Compound & System & Functional & Remark & Ga 1s XPS binding energy shift (initial-state approximation) referenced to the mean of all Ga sites in the defect-free film [eV] & Defect-induced initial-state shift in the Ga 1s binding energy of the same atom [eV] \\
\hline
a-InGaZnO4 obtained at a quenching rate of 3 K ps⁻¹ & Ga atom (bonded to 5 O; 3.49 Å from the defect) at an O vacancy holding one H (charge -1; as H on metal; the missing O was bonded to 3 In; nearest metals In at 1.9 Å, In at 1.9 Å, In at 2.0 Å, Zn at 2.9 Å and Ga at 3.5 Å) & DFT (r2SCAN) & not checked against measurements; a learned potential made the glass; metals trap two of the electrons, and in HSE06 such forms are almost never as stable as charge +1; includes a lasting rearrangement of the glass; without the cell's charged background, about 0.2 eV higher per unit of positive charge; with the core hole its sign may differ & 0.15 & -0.08 \\
amorphous form of Ga2O3 & Ga atom (neighbours O at 1.86, 1.88, 2.05 and 2.15 Å; H at 1.64 Å; nearest metal Ga at 3.07 Å; 1.64 Å from the defect) at an O vacancy holding one H (charge +1; as H on metal; the missing O was bonded to 3 Ga; nearest metals Ga at 1.8 Å, Ga at 1.8 Å, Ga at 2.6 Å, Ga at 3.1 Å and Ga at 3.4 Å) & DFT (r2SCAN) & not checked against measurements; a learned potential made the glass; without the cell's charged background, about 0.2 eV higher per unit of positive charge; with the core hole its sign may differ & 0.84 & 0.42 \\